Computed values

orthorhombic Sr3YScAs4 in Pnma, #62
functional: r2SCAN
V/N: 30 Å³ per atom

monoclinic CaAgTe2 in P2_1, #4
functional: r2SCAN
V/N: 31 Å³ per atom

orthorhombic Mo2Mn4Zn4GaAl2B2 in Cmmm, #65
functional: r2SCAN
V/N: 13 Å³ per atom

monoclinic HfTi3O5 in Pm, #6
functional: r²SCAN+U
V/N: 11 Å³ per atom

rhombohedral Ga2Ge3N4 in R-3m, #166
functional: r2SCAN
V/N: 14 Å³ per atom

orthorhombic BaYCuO3 in Pbcm, #57
functional: r²SCAN+rVV10
V/N: 18 Å³ per atom

TaNbSb2 in C2/m
functional: r²SCAN+rVV10
V/N: 21 Å³ per atom

LiHoGe in P-62m
functional: r2SCAN
V/N: 20 Å³ per atom

Li2AgSiO4 in C2/c
functional: r2SCAN
V/N: 11 Å³ per atom

monoclinic NaMgHf3N5 in Cm, #8
functional: r2SCAN
V/N: 12 Å³ per atom

monoclinic FeSc3O6 in C2/c, #15
functional: r²SCAN+U
V/N: 12 Å³ per atom

rhombohedral ScFe in R-3m, #166
functional: r2SCAN
V/N: 17 Å³ per atom